Simulation summary

Crystal  Case  Method  Remark  Result
Si<sub>3</sub>H<sub>8</sub>(ads) → SiH<sub>3</sub>SiHSiH<sub>3</sub>(ads) + H(ads) on RhSi(011) (MnP structure, b < a < c), Si termination, Si precoverage 12.6 nm⁻²  in-plane cell area 1.58 nm²  optB88-vdW//rev-vdW-DF2  the same calculation in rev-vdW-DF2 missed its lab check on clean surfaces' barriers; the search may have missed a lower arrangement of the layer  activation barrier from the adsorbed reactant 0.29 eV; reverse activation barrier from the separately adsorbed products 1.08 eV; energy of the transition state relative to the gas-phase reactant -0.40 eV
amorphous gallium zinc oxide with an atomic Ga:Zn ratio of 1:2  O atom (bonded to 4 Zn at 1.89 to 2.12 Å), quenched sample no. 4, free of defects  LAK on r2SCAN geometries  such values missed their lab check; a learned potential made the glass; the sign means little, as η is near 1  quadrupole coupling C_Q of ¹⁷O 2.01 MHz
O_i in a-In-Zn-O (In:Zn = 2:1)  charge 0, as a peroxide ion, with O bonded to In at 2.16 Å, In at 2.36 Å, In at 2.43 Å, In at 2.57 Å, and O bonded to In at 2.20 Å, In at 2.31 Å  r²SCAN  a learned potential made the glass  O-O bond length 1.521 Å; highest harmonic wavenumber of the defect's atoms, with the host held 823 cm-1; mean Bader charge of that O -0.74 e
isolated In adatom at the B-type step (triangular microfacet) on Pd(111)  -  RPBE  the same calculation in r2SCAN+rVV10 missed its lab check on barriers; the slab's magnetism may be an artefact  hopping barrier on the upper terrace 0.080 eV; hopping barrier along the step's foot 0.284 eV; barrier for descending the step by a hop, from its upper edge 0.307 eV; Ehrlich-Schwoebel barrier by a hop (descent saddle less terrace saddle) 0.270 eV; barrier for descending the step by exchange, from its upper edge 0.333 eV; Ehrlich-Schwoebel barrier by exchange (descent saddle less terrace saddle) 0.295 eV
aluminium nitride  Hf–Sc complex (Hf<sub>Al</sub>–Sc<sub>Al</sub>), charge -1, spin 1, about Cs symmetry, nucleus: Hf with 5 N at 2.05 to 2.79 Å, part of the defect and with the most spin  HSE  hardly checked against measurements for such a metal; the orbital term is left out, and may be large; the isotropic part lacks core polarization  principal ¹⁷⁷Hf hyperfine value (smallest in size) 44.0 MHz; principal ¹⁷⁷Hf hyperfine value (middle in size) 44.0 MHz; principal ¹⁷⁷Hf hyperfine value (largest in size) 62.2 MHz
amorphous Ga-Zn oxide (Ga:Zn = 1:5)  Ga atom (bonded to 4 O; 3.21 Å from the defect) at interstitial H (charge +1; as a hydroxyl; nearest metals Zn at 2.4 Å, Zn at 2.5 Å, Zn at 2.5 Å, Zn at 2.6 Å and Zn at 2.8 Å)  LAK on r2SCAN geometries  such values missed their lab check; a learned potential made the glass; includes a lasting rearrangement of the glass  quadrupole coupling C_Q of ⁷¹Ga -16.1 MHz
GaN(0001) surface with Cl at three-quarter coverage with respect to the top Ga layer  one impact of a neutral 15 eV Ar atom, normal incidence, aimed 0.1 Å from the highest atom (Cl), path passing 0.13 Å from Cl 2.1 Å above the top and 0.40 Å from Ga at the top, slab at 0 K  r2SCAN molecular dynamics  not checked against measurements; the total energy wasn't well conserved; one trajectory, not a mean  kinetic energy of the reflected Ar 2.03 eV; share of its energy that the reflected Ar keeps 13.6 %
Si(100)-(2×1), with one H on each dimer atom  band of the C-C stretch of CH2 bonded to C and Si (mixed with the rock of CH3 bonded to C; wag of CH2 bonded to C and Si; the higher in wavenumber of 2 such; one mode per cell) at the reacting site after the step Si-H* + Si(nPr)Cl3 → Si-Si(nPr)Cl2* + HCl, 1.2 nm² cell  GGA-PBEsol  not checked against measurements; the product may have lower forms  infrared intensity (per cell, field normal to the surface) 0.0 km/mol
baddeleyite-type hafnium dioxide  Sr–Cu complex (Sr<sub>Hf</sub>–Cu<sub>i</sub>), charge +2, spin 1/2, about C1 symmetry, nucleus: Sr with 7 O at 2.28 to 2.53 Å, part of the defect, 2.37 Å from the atom with the most spin  HSE  the isotropic part lacks core polarization  isotropic ⁸⁷Sr hyperfine coupling a -17.8 MHz; axial ⁸⁷Sr hyperfine coupling b (A∥ = a + 2b) -5.68 MHz
Si<sub>0.5</sub>Ge<sub>0.5</sub>(100)-(2×1), with one F on each dimer atom  etch step F(g) → F (on its neighbour Si), with the surface's Si-Si parted (the first reaction of F• near the Ge-Si back bond of (*Ge)(*Si)(*SiF)GeF), near the site: one Si atom starts bonded to Si at 2.34, Si at 2.37, Si at 2.37, Ge at 2.40 Å, 1.22 nm² cell  r2SCAN+rVV10  one random arrangement of the alloy  length of the new Si-F bond in the product 1.63 Å
Ge–Si bond-breaking reaction in the etching of SiGe by aqueous HF<sub>2</sub>⁻ with NH<sub>4</sub>⁺, modeled by the GeH<sub>3</sub>-SiH<sub>3</sub> cluster  with 3 extra waters treated explicitly, 1 mol L⁻¹ preassembled etchant, direct pathway involving no adduct  ωB97M-V/C-PCM//B3LYP-D4  this method missed its lab check; the change with temperature is unreliable; ωB97M-V's barriers for Ge and SiGe are far above those from measured etch rates  log10 of the Eyring rate per bond in s⁻¹ (80 °C, 1 mol/L of preassociated etchant) -13.5
clean Al(111) surface  C atom (in C4H10AlO; bonded to H, O and 2 C) of the adsorbed product of the step AlMe2(OiPr) → AlMe(OiPr)* + Me*, 0.91 nm⁻² coverage  PBEsol ΔSCF on r2SCAN+rVV10 geometries  not checked against measurements; the product may have lower forms  core-level C 1s binding-energy shift (relative to C bonded to H, O and 2 C in gaseous AlMe2(OiPr), after adding the adsorbate-free surface's work function) -0.98 eV